First-principles data

P at the [1-210](10-11) STGB in hcp Ru (tilt axis [1-210], boundary plane (10-11)), one segregated atom for every 0.66 nm² of boundary by GGA-PBEsol (remark: only its sign in r2SCAN was checked against measurements) → solute-induced change in the work of separation per solute atom in the Rice-Wang model, solute staying where cleavage leaves it (negative = embrittling) -1.19 eV
a-SiO2 with CH3 bonded to surface Si at 4.1 groups/nm², reacted C2H4 (turned into C3H7 (with CH3 from the slab, on Si)), surface coverage 0.69 nm⁻² by r2SCAN on r2SCAN+rVV10 geometries (remark: one small patch, and a learned potential made the glass; other products may be lower) → ΔE_vac relative to the adsorbate-free surface -0.03 eV
reaction CoCp(CO)2* → Co(cyclo[CCHCHCHCH])(CO)2* + H* on Si-terminated CoSi2(111) by harmonic transition-state theory on optB88-vdW//rev-vdW-DF2 (remark: the same calculation in rev-vdW-DF2 missed its lab check on barriers) → log₁₀ of the forward rate constant k_f (s⁻¹) at 200 °C 3.8, log₁₀ of the forward rate constant k_f (s⁻¹) at 300 °C 5.3, log₁₀ of the forward rate constant k_f (s⁻¹) at 400 °C 6.4, base-10 logarithm of the per-site reverse rate constant in s⁻¹ at 300 °C and unit coverages 4.4, log10 γ at 300 °C, γ = reaction probability per gas-surface collision -2.0
O2 interstitial in amorphous InGaZnO4 with a low mass density of 5.53 g cm⁻³, next to a void, where at charge 0 it settles as molecular O2 in the triplet state, both O atoms lacking bonds to metal cations by HSE06 (relaxed in HSE06) (remark: a learned potential made the glass; not checked against measurements, and a related check on crystals missed; one site in one model) → (0/-1) CTL below the CBM 0.53 eV